First-principles data

LiCuTi4S8 in F-43m was studied in DFT-r2SCAN, where its energy of mixing from LiTi2S4 and CuTi2S4 in the Fd-3m structure equals 4.972 meV/atom.